## La₂Mg₁₆Pd in R3m
r2SCAN results
shear modulus: 25.0 GPa
Young's modulus: 62.6 GPa
Poisson ratio: 0.25
density: 2.83 g/cm³
hydrostatic bulk modulus: 41.8 GPa
universal anisotropy index: 0.14

## La₂SeSn in I4₁/amd
r²SCAN+rVV10 results
shear modulus: 33.4 GPa
Young's modulus: 84.2 GPa
Poisson ratio: 0.26
density: 6.18 g/cm³
hydrostatic bulk modulus: 58.9 GPa
universal anisotropy index: 1.6

## AsP₂Pd₇ in I4/mmm
r2SCAN results
shear modulus: 27.9 GPa
Young's modulus: 79.2 GPa
Poisson ratio: 0.42
density: 9.61 g/cm³
hydrostatic bulk modulus: 164 GPa
universal anisotropy index: 6.2

## SrMgPt in P-62m
r2SCAN results
shear modulus: 26.8 GPa
Young's modulus: 69.6 GPa
Poisson ratio: 0.30
density: 7.09 g/cm³
hydrostatic bulk modulus: 57.4 GPa
universal anisotropy index: 0.61

## Ba₄GaZn₃ in Pmm2
r2SCAN results
shear modulus: 10.7 GPa
Young's modulus: 27.9 GPa
Poisson ratio: 0.31
density: 4.89 g/cm³
hydrostatic bulk modulus: 23.9 GPa
universal anisotropy index: 0.70

## Au₄GaMgZn₂ in R3̄m
r2SCAN results
shear modulus: 15.3 GPa
Young's modulus: 44.0 GPa
Poisson ratio: 0.44
density: 12.9 g/cm³
hydrostatic bulk modulus: 114 GPa
universal anisotropy index: 7.4

## Al₉CaMn₂ in P6/mmm
r2SCAN results
shear modulus: 62.6 GPa
Young's modulus: 148 GPa
Poisson ratio: 0.18
density: 3.29 g/cm³
hydrostatic bulk modulus: 74.3 GPa
universal anisotropy index: 0.41

## C₂SbSc₄Se in P6̄m2
r2SCAN results
shear modulus: 74.5 GPa
Young's modulus: 184 GPa
Poisson ratio: 0.23
density: 4.88 g/cm³
hydrostatic bulk modulus: 114 GPa
universal anisotropy index: 0.01